YAgSn2S4 [P2/m], +2% uniaxial strain parallel to [001] | DFT-HSE06 | calculated minimum direct band gap: 1.412 eV
SiGe [P-4m2] | HISS | calculated minimum direct band gap: 1.329 eV
MgZnHfTiN4 [P2/m], +2.4% biaxial strain in the (001) plane | DFT-PBEsol | calculated minimum direct band gap: 0.777 eV
CaCu2SiS4 [I-42m] | DFT-HSE06 | calculated minimum direct band gap: 3.252 eV | directionally averaged hole effective mass (harmonic mean): 0.763 m0
RbTaO3 [R-3] | DFT-PBEsol | calculated minimum direct band gap: 4.400 eV
La2NbAsO8 [I-4m2], -1% (100) biaxial strain | DFT-HSE06 | calculated minimum direct band gap: 6.131 eV
Cd3ZnSe3Te [Cm], +1.5% uniaxial strain along [100] | DFT-HSE06 | calculated minimum direct band gap: 1.274 eV | total energy per atom referenced to zero strain: 1.019 meV/atom | uniaxial stress (tension positive): 0.756 GPa
Rb3AuBr2 [Immm], lattice parameters set to Rb3AuI2 values | DD-r2SCANH | calculated minimum direct band gap: 5.395 eV